DFT results

Within r2SCAN with a full core hole, an O atom (of a hydroxyl; neighbours Ga at 1.88 Å (which has 4 O), Zn at 2.09 Å (4 O), Zn at 2.12 Å (5 O); H at 0.976 Å; 0.98 Å from the defect) at interstitial H (charge +1; as a hydroxyl; nearest metals Ga at 2.3 Å, Zn at 2.6 Å, Zn at 2.7 Å, Ga at 2.9 Å and In at 3.1 Å) in low-density non-crystalline InGaZnO₄ (mass density 5.53 g/cm³) (1 eV broadening, energy scale calibrated to ZnO's measured peak) (remark: such values missed their lab check; a learned potential made the glass) is found to have an onset energy of the oxygen K-edge NEXAFS spectrum at the 0.25 Mb level of 534.49 eV, an O K-edge XAS centroid (528–548 eV) of 539.31 eV and an oxygen K-shell absorption peak energy Ep (only peak) of 537.8 eV.